Q: What does LAK on r2SCAN geometries give for a Ga atom (bonded to 4 O; 2.50 Å from the defect) at interstitial H (charge -1; as a hydroxyl; nearest metals Ga at 2.5 Å, Zn at 2.6 Å, Zn at 2.6 Å, In at 2.6 Å and Zn at 2.7 Å) in amorphous In-Ga-Zn oxide (In:Ga:Zn = 1:1:4) (remark: such values missed their lab check; a learned potential made the glass; it may ionize in a larger cell; metals trap two of the electrons, and in HSE06 such forms are almost never as stable as charge +1)?
A: The C_Q(⁷¹Ga) is -6.0 MHz.

Task: estimate the HISS result for substitutional Ni in cubic diamond (carbon) (net magnetization 2 μB (q = 0), 3 μB (q = -1)) (remark: the spin is unsure; such values missed their lab check).
Answer: emission linewidth at 0 K for electron capture by the 0 charge state 0.25 eV and PL FWHM (0 K, hole capture, initial charge -1) 0.23 eV

Q: What does ωB97M-V//r2SCAN+rVV10 give for the W(CO)6/Ge(100) adsorption system, bare p(2×2) substrate with buckled dimers (coverage 0.78 per nm², reacted: split into WC5O5 (on Ge) and CO (on Ge), 1 W-C bond opened) (remark: the same calculation in r2SCAN+rVV10 missed its lab check; other products may be lower)?
A: The adsorption energy of the reacted state relative to the gas-phase molecule (negative if exothermic) is -1.16 eV.

Task: estimate the scalar-relativistic ωB97M-V result for a single gas-phase pair of neutral Kr and In atoms (most stable electronic state found, E = 0 for the dissociated atoms) (remark: not checked against measurements).
Answer: pair potential V(r) at r = 0.7 Å 888.8 eV, pair potential V(r) at r = 0.8 Å 544.8 eV, pair potential V(r) at r = 0.9 Å 335.3 eV, pair potential V(r) at r = 1 Å 212.0 eV, pair potential V(r) at r = 1.1 Å 138.6 eV and pair potential V(r) at r = 1.2 Å 93.22 eV

Q: What does RPBE give for the Ta vacancy on Si-terminated CuAl2-type Ta2Si(211) (ideal cut) (remark: the same calculation in r2SCAN missed its lab check on pure metals' adatoms; another, rearranged cut of this plane is lower; this ideal face wouldn't be stable in equilibrium)?
A: The hopping barrier along [-111] is 1.68 eV and the migration barrier perpendicular to [-111] is 3.01 eV.

Q: What does PBEsol ΔSCF on r2SCAN+rVV10 geometries give for a surface Al atom (bonded to 3 O, and to Cl of the adsorbate; 0.2 Å below the adsorbate-free surface's top heavy atom) beside reacted HfCl4 (split into Cl3Hf (on Al and O) and Cl (on Al)) on bare amorphous Al2O3 (coverage 0.90 per nm²) (remark: its lab check passed, but had no case like this; one small patch, and a learned potential made the glass; other products may be lower)?
A: The ΔBE(Al 2p3/2) vs. the substrate peak is 0.54 eV.

Q: What does r2SCAN give for Ti-site Rh in amorphous Ti42Si8N50 (site-averaged) (remark: not checked against measurements; a learned potential made the glass)?
A: The formation energy of the substitutional atom, bulk Rh and Ti references is 2.55 eV.

Q: What does optB88-vdW//r2SCAN+rVV10 give for the reaction N-H* + SiMe2Cl2 → N-SiMe2Cl* + HCl (SiMe2Cl2 = dichlorodimethylsilane) on amorphous Si3N4 with 4.3×10¹⁴ cm⁻² NH2 and 4.3×10¹⁴ cm⁻² NH (1.16 nm² supercell) (remark: not checked against measurements; its edge-sharing tetrahedra may be unusually reactive; one patch of a glass that a learned potential made; other bonds change too; the adsorbed by-product has given its proton to another atom; the slab has a lower form)?
A: The reaction energy to the adsorbed products, relative to the separated reactants is -1.34 eV and the E_des of the gaseous product is 1.01 eV.